zircon (ZrSiO4), N–vacancy defect pair (N(O)–v(O)), charge +2, spin 1/2, about Cs symmetry, nucleus: Zr with 6 O at 2.01 to 2.22 Å and 1 N at 2.28 Å, 2.28 Å from the atom with the most spin / PBEsol on HSE06 geometries (remark: the isotropic part lacks core polarization) / Zr-91 spin-dipolar hyperfine constant A_dip (A∥ = A_iso + 2A_dip): 0.60 MHz
HfZrO4 (Pc), Cr on Hf's site, polar orthorhombic phase, Hf and Zr in alternate (001) planes, charge -1, spin 3/2, about C1 symmetry, nucleus: Zr with 7 O at 2.04 to 2.27 Å, 3.36 Å from the atom with the most spin / hybrid DFT (HSE06) (remark: hardly checked against measurements for such a metal; the isotropic part lacks core polarization) / Zr-91 spin-dipolar hyperfine constant A_dip (A∥ = A_iso + 2A_dip): -0.29 MHz
monoclinic zirconium oxide (P21/c), Ga–N defect pair (Ga(Zr)–N(O)), charge +1, spin 1/2, on the O site with 3 Zr at a mean 2.09 Å, about C1 symmetry, nucleus: Zr with 6 O at 2.03 to 2.30 Å and 1 N at 2.23 Å, 2.23 Å from the atom with the most spin / PBEsol on HSE06 geometries (remark: this charge is never the stable one; the isotropic part lacks core polarization) / Zr-91 spin-dipolar hyperfine constant A_dip (A∥ = A_iso + 2A_dip): 0.44 MHz
sapphire (aluminium oxide), Cl–Zr defect pair (Cl(O)–Zr(Al)), charge +1, spin 1/2, about C1 symmetry, nucleus: Zr with 5 O at 2.01 to 2.27 Å and 1 Cl at 2.39 Å, part of the defect and with the most spin / DD-PBE0 on HSE06 geometries (remark: hardly checked against measurements for such a metal; the orbital term is left out, and may be large; the isotropic part lacks core polarization) / Zr-91 spin-dipolar hyperfine constant A_dip (A∥ = A_iso + 2A_dip): 24.4 MHz